First-principles data

Crystal & Space group & System & Functional & Result \\
\hline
Rb$_{3}$ReO$_{5}$ & P2$_{1}$2$_{1}$2$_{1}$, No. 19 & - & r²SCAN0 & calculated band gap 5.53 eV \\
BaSr$_{3}$SnSeS$_{4}$ & P1, No. 1 & - & r²SCAN+rVV10 & shear modulus 27 GPa; Young's modulus 67 GPa \\
ordered Mg$_{0.5}$Zn$_{0.5}$O & I4$_{1}$/amd, No. 141 & wavelength: 193, thickness: 1200, diameter: 40, bias: 3, gap: HSE06, bands: semilocal & HSE06, without spin-orbit coupling & calculated band gap in the photodiode 3.76 eV \\
YCuF4 & P4/nbm & - & DFT-r2SCAN & density 4.84 g/cm³; energy above competing phases 163 meV/atom; cohesive energy 5.21 eV/atom \\